DFT-PBEsol predicts that NaBaAgSnS₄ (I4̄, no. 82) has a hole effective mass m_h* harmonically averaged over directions of 1.042 mₑ, a polycrystalline shear modulus in the Voigt-Reuss-Hill approximation of 14.51 GPa, a Hill-averaged Young's modulus of 38.88 GPa, an elastic tensor component C11 of 75.86 GPa and an elastic tensor component C12 of 37.62 GPa.

r²SCAN+D3(BJ) predicts that C₄Cl₄S₃ (P1̄, no. 2) (at p = 1.5 GPa) has a hole effective mass m_h* harmonically averaged over directions of 3.285 mₑ.

DFT-PBEsol gives the tungsten aluminum oxide WAlO₄ (C2/m, no. 12) ((100) biaxial strain, ε = +3%) (remark: doubtful) a hole effective mass m_h* harmonically averaged over directions of 6.309 mₑ.

DFT-PBEsol predicts that InAl₇As₇P (Cm, no. 8) (at p = 6 GPa) has a hole effective mass m_h* harmonically averaged over directions of 0.285 mₑ.

rev-vdW-DF2 gives PtS₂Cl₆ (P1̄, no. 2) (at p = 1 GPa) (remark: doubtful) a hole effective mass m_h* harmonically averaged over directions of 1.220 mₑ.

DFT (LDA) gives C₉H₈ClNO₃ (P1̄, no. 2) (at p = 3 GPa) (remark: doubtful) a hole effective mass m_h* harmonically averaged over directions of 4.237 mₑ.

r²SCAN+D3(BJ)-ATM predicts that C₆H₅I₂N (P2₁2₁2₁, no. 19) ((010) biaxial strain, ε = +2%) has a hole effective mass m_h* harmonically averaged over directions of 3.732 mₑ, a ΔE vs. the undeformed cell of 0.239 meV per atom and an avg. in-plane stress (+ = tension) of 0.149 GPa.

HSE06+D3 gives Cl (Cmce) (+2.25% uniaxial strain along [100]) (remark: doubtful) a hole effective mass m_h* harmonically averaged over directions of 6.095 mₑ.

DFT-PBEsol gives wurtz-kesterite copper zinc silicon sulfide ((001) in-plane biaxial strain of -4.5%, no out-of-plane cell relaxation) a hole effective mass m_h* harmonically averaged over directions of 0.729 mₑ, a ΔE vs. the undeformed cell of 53.91 meV per atom and an avg. in-plane stress (+ = tension) of -11.79 GPa.

DFT-PBEsol predicts that the calcium titanium nitride Ca₄TiN₄ (P1̄, no. 2) (uniaxially strained by -1% along [001]) has a hole effective mass m_h* harmonically averaged over directions of 1.387 mₑ, a ΔE vs. the undeformed cell of 0.433 meV per atom and a stress along the uniaxial loading direction (positive for tension) of -0.811 GPa.

DFT (r2SCAN) predicts that KClF₆ (R3̄m, no. 166) ((112̄0) biaxial strain, ε = +1.6%) (remark: doubtful) has a hole effective mass m_h* harmonically averaged over directions of 4.180 mₑ.

rev-vdW-DF2 gives Bi3AsS3Te3 (Pm) (remark: doubtful: the gap is so narrow that the bands may be inverted) a hole effective mass m_h* harmonically averaged over directions of 0.188 mₑ.

DFT (r2SCAN) gives Sr₂Ca₂SiGe (Imma, no. 74) ((001) biaxial strain, ε = -3%) a hole effective mass m_h* harmonically averaged over directions of 0.311 mₑ, a ΔE vs. the undeformed cell of 10.20 meV per atom and an avg. in-plane stress (+ = tension) of -1.777 GPa.

r²SCAN+rVV10 predicts that C₇H₆N₄O (P1̄, no. 2) has a hole effective mass m_h* harmonically averaged over directions of 4.622 mₑ.

r²SCAN+D3(BJ) predicts that C18H16N2O4 (P-1) (at 1.5 GPa) (remark: doubtful) has a hole effective mass m_h* harmonically averaged over directions of 3.921 mₑ.

hybrid DFT (HSE06) gives Na₂PtC₆N₆ (P3̄1m, no. 162) ((0001) biaxial strain, ε = +1.5%) (remark: doubtful) a hole effective mass m_h* harmonically averaged over directions of 3.911 mₑ.

optB88-vdW predicts that KMgIrCl6 (P312) (on the lattice of RbMgIrCl6) (remark: doubtful) has a hole effective mass m_h* harmonically averaged over directions of 3.468 mₑ.

DFT-PBEsol predicts that Ga5Sb2AsS3 (Pmm2) (remark: doubtful: the gap is so narrow that the bands may be inverted) has a hole effective mass m_h* harmonically averaged over directions of 0.192 mₑ.

WC gives vacancy-ordered double perovskite cesium hexachloroplatinate (+1.6% [110] uniaxial strain, lateral dimensions fixed) (remark: doubtful) a hole effective mass m_h* harmonically averaged over directions of 3.247 mₑ.

DFT-PBEsol predicts that hexagonal zinc telluride (P6₃mc, no. 186) ((101̄0) biaxial strain, ε = -0.8%) has a hole effective mass m_h* harmonically averaged over directions of 0.238 mₑ, a ΔE vs. the undeformed cell of 1.177 meV per atom and an avg. in-plane stress (+ = tension) of -0.779 GPa. When unstrained ZnTe (zinc blende, F-43m) is measured, the hole mass is 0.6 m_e (single value).

DFT (r2SCAN) predicts that the hafnium platinum oxide HfPtO₄ (I4₁md, no. 109) has a hole effective mass m_h* harmonically averaged over directions of 1.603 mₑ.

rMS-RPBEl predicts that SbSe2 (C2) has a hole effective mass m_h* harmonically averaged over directions of 0.260 mₑ.

DFT-PBEsol gives Ca₄SbS₂Cl (I4/mmm, no. 139) a hole effective mass m_h* harmonically averaged over directions of 0.381 mₑ, a polycrystalline shear modulus in the Voigt-Reuss-Hill approximation of 30.70 GPa, a Hill-averaged Young's modulus of 75.67 GPa, an elastic tensor component C11 of 111.5 GPa and an elastic tensor component C12 of 17.24 GPa.

HSE06+D3 predicts that In₂O₂ClBr (Pmm2, no. 25) (at the lattice parameters of Tl₂O₂ClBr) (remark: doubtful) has a hole effective mass m_h* harmonically averaged over directions of 2.029 mₑ.

DFT (r2SCAN) predicts that Ba₃Be₃As₂PH₃ (R3, no. 146) ((101̄0) biaxial strain, ε = +2.4%) (remark: doubtful: two programs disagree under PBEsol) has a hole effective mass m_h* harmonically averaged over directions of 0.724 mₑ and a ΔE vs. the undeformed cell of 7.581 meV per atom.

DFT (r2SCAN) predicts that rhombohedral double perovskite Ba₂BiTaO₆ (uniaxially strained by -2.4% along [112̄0]) (remark: doubtful: the cells may differ in a second way, such as a distortion that only some of them made, so their differences needn't come from the stated change) has a hole effective mass m_h* harmonically averaged over directions of 0.416 mₑ.

DFT (r2SCAN) gives the magnesium mercury zinc sulfide MgHg₂Zn₂S₅ (C222₁, no. 20) a hole effective mass m_h* harmonically averaged over directions of 0.417 mₑ.

DFT-PBEsol predicts that CrO (P42/mmc) (-2.4% biaxial strain in the (001) plane) (remark: doubtful) has a hole effective mass m_h* harmonically averaged over directions of 3.702 mₑ.

DFT (r2SCAN) predicts that the strontium yttrium silver selenide SrYAgSe₃ (Cmcm, no. 63) ((100) biaxial strain, ε = +1.5%) has a hole effective mass m_h* harmonically averaged over directions of 0.482 mₑ, a ΔE vs. the undeformed cell of 3.084 meV per atom and an avg. in-plane stress (+ = tension) of 1.303 GPa.

DFT (r2SCAN) gives KLaSn2O6 (P4/mmm) (+2.4% uniaxial strain along [100]) (remark: doubtful) a hole effective mass m_h* harmonically averaged over directions of 1.837 mₑ.

DFT (r2SCAN) predicts that Hg₂Be₃Se₃Te₂ (Cm, no. 8) (uniaxially strained by -2% along [010]) has a hole effective mass m_h* harmonically averaged over directions of 0.372 mₑ, a ΔE vs. the undeformed cell of 2.287 meV per atom and a stress along the uniaxial loading direction (positive for tension) of -1.544 GPa.

HLE16 predicts that Na₂SrMnP₂O₈ (P3̄m1, no. 164) (at the lattice parameters of Na₂BaMnP₂O₈) (remark: doubtful) has a hole effective mass m_h* harmonically averaged over directions of 2.372 mₑ.